Computed values

When scheelite-type ScVO$_{4}$ (under biaxial strain of -1.5% in the (001) plane) is calculated with r2SCAN, the energy relative to the unstrained cell is 5.404 meV/atom and the mean in-plane stress, positive in tension is -5.663 GPa.